* rhombohedral Rb3Sc3HfSe8 (rubidium scandium hafnium selenide) [R-3m, #166]: r²SCAN + SOC valence spin splitting 0.00 meV, valence spin splitting coefficient α 0.00 eV Å, conduction spin splitting 0.00 meV, conduction spin splitting coefficient α 0.00 eV Å
* triclinic C20H15OPS2 [P-1, #2]: r²SCAN + SOC valence spin splitting 0.00 meV, valence spin splitting coefficient α 0.00 eV Å, conduction spin splitting 0.00 meV, conduction spin splitting coefficient α 0.00 eV Å